First-principles data

4H-SiC in P6₃mc, no. 186, substitutional S impurity at the C site complexed with N in an interstitial position, at the h site of C, total magnetic moment 0 μ_B for q = +1 and 1 μ_B for q = 0, metastable configuration for q = 0 by DD-r2SCAN (remark: one charge is never the lowest (negative U); from an extrapolated curve; such values missed their lab check) => reorganisation energy λ for q = 0, starting at the q = +1 equilibrium geometry 0.45 eV, SHR in charge state 0, from the geometry of charge state +1 8.3
GaAs, substitutional Ta impurity at the Ga site, μ_tot(q = +2) = 0 μB, μ_tot(q = +1) = 1 μB by HISS (remark: such values missed their lab check) => reorganisation energy λ for q = +2, starting at the q = +1 equilibrium geometry 0.14 eV, SHR in charge state +2, from the geometry of charge state +1 6.0, effective harmonic phonon energy of the q = +2 potential energy curve in the +2/+1 configuration coordinate diagram 22 meV, reorganisation energy λ for q = +1, starting at the q = +2 equilibrium geometry 0.14 eV, SHR in charge state +1, from the geometry of charge state +2 5.9, effective harmonic phonon energy of the q = +1 potential energy curve in the +2/+1 configuration coordinate diagram 23 meV
Si, substitutional Al complexed with C in an interstitial position, total magnetic moment 1 μB for q = 0 and 0 μB for q = -1, metastable configuration at q = 0 by DD-r2SCAN (remark: such values missed their lab check) => reorganisation energy λ for q = 0, starting at the q = -1 equilibrium geometry 0.10 eV, SHR in charge state 0, from the geometry of charge state -1 3.1, effective harmonic phonon energy of the q = 0 potential energy curve in the 0/-1 configuration coordinate diagram 32 meV, reorganisation energy λ for q = -1, starting at the q = 0 equilibrium geometry 0.10 eV, SHR in charge state -1, from the geometry of charge state 0 3.1, effective harmonic phonon energy of the q = -1 potential energy curve in the 0/-1 configuration coordinate diagram 32 meV
cubic BAs, substitutional Sc impurity at the B site, μ_tot(q = +1) = 1 μB, μ_tot(q = 0) = 0 μB by DFT (r2SCAN) (remark: it has rearranged away from the named sites; one charge would lose its carrier to a band; from an extrapolated curve; such values missed their lab check) => reorganisation energy λ for q = +1, starting at the q = 0 equilibrium geometry 0.28 eV, SHR in charge state +1, from the geometry of charge state 0 19
monoclinic HfO₂ in P2₁/c, no. 14, substitutional Ba impurity at the Hf site complexed with a missing O atom, 3-coordinate O site, mean O–Hf bond length 2.08 Å, spin-only moments 0 μB (charge -2) and 1 μB (charge -3) by hybrid DFT (HSE06) (remark: such values missed their lab check) => reorganisation energy λ for q = -2, starting at the q = -3 equilibrium geometry 0.82 eV, SHR in charge state -2, from the geometry of charge state -3 21, effective harmonic phonon energy of the q = -2 potential energy curve in the -2/-3 configuration coordinate diagram 31 meV, effective harmonic phonon energy of the q = -3 potential energy curve in the -2/-3 configuration coordinate diagram 30 meV
beta-Ga2O3 in C2/m, Os on Ga's site, on the Ga site with 6 O neighbours at a mean 2.00 Å, net spin 3 μB at charge +2 and 2 μB at charge +1 by DFT (r2SCAN) (remark: such values missed their lab check) => reorganisation energy λ for q = +2, starting at the q = +1 equilibrium geometry 0.80 eV, SHR in charge state +2, from the geometry of charge state +1 15, effective harmonic phonon energy of the q = +2 potential energy curve in the +2/+1 configuration coordinate diagram 44 meV, reorganisation energy λ for q = +1, starting at the q = +2 equilibrium geometry 0.82 eV, SHR in charge state +1, from the geometry of charge state +2 15, effective harmonic phonon energy of the q = +1 potential energy curve in the +2/+1 configuration coordinate diagram 45 meV
m-ZrO₂, substitutional Sc impurity at the Zr site, total magnetic moment 2 μB for q = +1 and 1 μB for q = 0, metastable configuration at q = 0 by DD-r2SCAN (remark: the same atoms are lower as another defect; from an extrapolated curve; such values missed their lab check) => reorganisation energy λ for q = +1, starting at the q = 0 equilibrium geometry 1.14 eV, SHR in charge state +1, from the geometry of charge state 0 30
rutile GeO2 in P42/mnm, N on O's site, net spin 1 μB at charge +4 and 0 μB at charge +3, in a metastable form at charge +3 by HISS (remark: it has rearranged away from the named sites; the same atoms are lower as another defect; one charge is never the lowest (negative U); such values missed their lab check) => reorganisation energy λ for q = +4, starting at the q = +3 equilibrium geometry 1.69 eV, SHR in charge state +4, from the geometry of charge state +3 37, effective harmonic phonon energy of the q = +4 potential energy curve in the +4/+3 configuration coordinate diagram 40 meV, reorganisation energy λ for q = +3, starting at the q = +4 equilibrium geometry 2.00 eV, SHR in charge state +3, from the geometry of charge state +4 36, effective harmonic phonon energy of the q = +3 potential energy curve in the +4/+3 configuration coordinate diagram 52 meV
monoclinic ZnGaInO₄ in P2/m, no. 10, substitutional W impurity at the In site complexed with a missing Zn atom, cations ordered, In site, first shell of 6 O with mean distance 2.19 Å, m_tot = 1 μB at q = +2 and 0 μB at q = +1 by DD-r2SCAN (remark: such values missed their lab check) => reorganisation energy λ for q = +2, starting at the q = +1 equilibrium geometry 1.16 eV, SHR in charge state +2, from the geometry of charge state +1 44, effective harmonic phonon energy of the q = +2 potential energy curve in the +2/+1 configuration coordinate diagram 22 meV, reorganisation energy λ for q = +1, starting at the q = +2 equilibrium geometry 1.59 eV, SHR in charge state +1, from the geometry of charge state +2 45, effective harmonic phonon energy of the q = +1 potential energy curve in the +2/+1 configuration coordinate diagram 32 meV
bixbyite Sc₂O₃, substitutional Mg impurity at the Sc site, scandium site having 6 oxygen neighbours, mean distance 2.12 Å, excess of spin-up over spin-down worth 1 μB at charge 0 and 0 μB at charge -1, charge -1 relaxed to a metastable form by hybrid DFT (HSE06) (remark: the same atoms are lower as another defect; from an extrapolated curve; such values missed their lab check) => reorganisation energy λ for q = 0, starting at the q = -1 equilibrium geometry 1.00 eV, SHR in charge state 0, from the geometry of charge state -1 21
alpha-Al2O3 in R-3c, interstitial W, net spin 1 μB at charge +1 and 0 μB at charge 0 by HISS (remark: such values missed their lab check) => reorganisation energy λ for q = +1, starting at the q = 0 equilibrium geometry 1.15 eV, SHR in charge state +1, from the geometry of charge state 0 13, effective harmonic phonon energy of the q = +1 potential energy curve in the +1/0 configuration coordinate diagram 79 meV, reorganisation energy λ for q = 0, starting at the q = +1 equilibrium geometry 1.13 eV, SHR in charge state 0, from the geometry of charge state +1 13, effective harmonic phonon energy of the q = 0 potential energy curve in the +1/0 configuration coordinate diagram 78 meV
anatase TiO₂ in I4₁/amd, no. 141, substitutional N impurity at the O site, total magnetic moment 1 μB for q = +2 and 0 μB for q = +1, metastable configuration at q = +2 by HISS (remark: one charge is never the lowest (negative U); such values missed their lab check) => reorganisation energy λ for q = +2, starting at the q = +1 equilibrium geometry 1.47 eV, SHR in charge state +2, from the geometry of charge state +1 38, effective harmonic phonon energy of the q = +2 potential energy curve in the +2/+1 configuration coordinate diagram 35 meV, reorganisation energy λ for q = +1, starting at the q = +2 equilibrium geometry 1.39 eV, SHR in charge state +1, from the geometry of charge state +2 35, effective harmonic phonon energy of the q = +1 potential energy curve in the +2/+1 configuration coordinate diagram 35 meV